We ran DFT-LDA on PdAuAgIn (F-43m) (-1.5% biaxial strain in the (111) plane) and found that its atomic volume is 16.3 Å^3/atom.